| crystal | space group | case | theory | remark | result | experiment |
|---|---|---|---|---|---|---|
| TiWB2 | Amm2 | neutral W vacancy, 28-atom cell, from the pure elements | mBEEF | doubtful: it includes the strain energy of another functional's geometry | formation enthalpy 4.01 eV | - |
| In4Se3S | P1 | - | r2SCAN+D3(BJ) | - | hole effective mass mh* harmonically averaged over directions 0.341 mₑ; ΔE_mix vs. C2/m InSe and C2/m InS 3.302 meV/atom | - |
| NbV₇B₈ (niobium vanadium boride) | C2, no. 5 | - | PET-OMat-S (machine-learned potential) | - | ΔEf -0.79 eV/atom | - |
| Se | Cmcm | (010) surface, 7.8 Å film | GGA-PBEsol | - | E_surf 0.50 J m⁻² | Se (P3121): mean surface energy 0.291 J/m² (sessile drop) |
| Hf2Ge | I4/mcm | In substituting for Ge, 1 in 8 | PET-MAD-S 1.6 (machine-learned potential) | - | substitution energy 1.79 eV | - |
| intermetallic V₇W₆(101̄1) surface | R3̄m, no. 166 | 12.6 Å thick | r²SCAN | - | mean NN distance 2.517 Å; z_max − z_min of the slab's atomic positions 11.95 Å; separation of the closest pair of atoms 2.220 Å | - |
| V₃As₂ (vanadium arsenide) | P4/m, no. 83 | As-site Bi (Bi_As) (8-fold site), 1 in every 16 substituted | r²SCAN | doubtful | DOS within ~0.4 eV of EF 0.591 states/eV per atom; spin polarisation in the vicinity of the Fermi level 9.03 %; total spin magnetic moment of the cell 22.82 μ_B; maximum atom-resolved spin moment 1.939 μ_B | - |
| half-Heusler MgPdSb | F-43m | (110) surface, 6.6 Å film | vdW-DF2 | doubtful: it includes the strain energy of another functional's geometry | E_surf 0.66 J m⁻² | - |
| beta-As2Te3 | R-3m | sheet, 1 layer | r2SCAN+D3(BJ) | - | electron effective mass 0.08 mₑ | - |
| CaMgGa2Al | I-4m2 | (100) surface, 6.4 Å film | GGA-PBEsol | - | electron work function 3.89 eV | - |
| HfPd₃Te₇Se | P3m1, no. 156 | Te-site S (S_Te) (site 2 of 7), 1 in every 21 substituted | r2SCAN+rVV10 | - | cell parameter a 3.970 Å; cell length c 22.39 Å; doped-site bond distance d_avg, averaged over the 3 nearest neighbours 2.479 Å; relative change in volume per atom -1.321 % | - |
| Ba₆Ni₂SiO₇ | P1, no. 1 | dopants on nearby sites | GGA-PBEsol | - | total spin magnetic moment of the cell 6 μ_B; maximum atom-resolved spin moment 1.240 μ_B; E(pair) − E(isolated defects) -1.837 eV | - |
| TaSn₄S₆Se₄ | P3m1, no. 156 | S-site As (As_S) (site 6 of 6), 1 in every 18 substituted | PET-MAD-S 1.6 (machine-learned potential) | doubtful: it includes the strain energy of another functional's geometry | substitution energy 2.08 eV | - |
| Pt₃B₂ (platinum boride) | R3̄c, no. 167 | - | HSE | doubtful: it includes the strain energy of another functional's geometry | ΔEf -0.33 eV/atom | - |
| Hf3NiO | Cmcm | - | r²SCAN | - | ΔEf -1.36 eV/atom | - |
| InGaPAs | P4̄m2, no. 115 | P-site Ge (Ge_P) (next to 4 In), 1 in every 8 substituted | GGA-PBEsol | - | calculated energy gap between occupied and unoccupied states 0.000 eV | - |
| 2H-BaNiO3 | P63/mmc | (11-20) surface, 5.6 Å film | HSE | - | calculated bandgap energy 3.29 eV | - |
| Mg3AuAg2 | - | (101) film, about 9 Å thick ({310} on the underlying cubic axes), with Cd for the outermost Ag | HSE | - | DOS within ~0.2 eV of EF 0.344 states/eV per atom | - |
| Pd₇SnP₂ (palladium tin phosphide) | Fmmm, no. 69 | (110) slab, 7.9 Å thick | r²SCAN | - | mean NN distance 2.440 Å; z_max − z_min of the slab's atomic positions 5.942 Å; separation of the closest pair of atoms 2.343 Å | - |
| intermetallic V₂Rh₃(110) surface | Immm, no. 71 | 6.5 Å thick | r2SCAN+SOC | - | DOS within ~0.2 eV of EF 0.855 states/eV per atom | - |
| intermetallic Co₃Zn(112̄0) surface | P6̄m2, no. 187 | 5.0 Å thick | GGA-PBEsol | - | E_surf 2.41 J m⁻² | - |
| SnPt₂O₆ (tin platinum oxide) | - | neutral O monovacancy (V_O) (next to 3 Pt) in a sheet, periodic cell with 27 atoms | r²SCAN | doubtful | E_vac − E_CBM 5.98 eV | - |
| InAl₂GaAs₂Sb₂ | Cm, no. 8 | - | HSE | - | calculated bandgap energy 1.05 eV | - |
| intermetallic Y₅CuGa₄(101) surface | P4/mmm, no. 123 | 6.8 Å thick | GGA-PBEsol | - | electron work function 3.60 eV | - |